SiS [Cmc21]
functional: r2SCAN+D4
density: 2.24 g/cm³
energy above competing phases: 76 meV/atom
lab value: SiS (phase not stated): density = 1.853 g/cm³ (288 K)

KSbS2 [C2/c]
functional: r2SCAN+rVV10
density: 3.26 g/cm³
energy above competing phases: -24 meV/atom
cohesive energy: 3.34 eV/atom
lab value: density = 3.19 g/cm³ (direct density measurement)

Sc2RhAl [Fm-3m]
functional: r2SCAN
density: 5.07 g/cm³
energy above competing phases: 85 meV/atom
cohesive energy: 4.98 eV/atom
states at Fermi level: 0.51 per eV per atom

Y5CuPb3 [P63/mcm]
functional: r2SCAN
density: 7.69 g/cm³
energy above competing phases: 23 meV/atom
cohesive energy: 4.32 eV/atom
states at Fermi level: 0.68 per eV per atom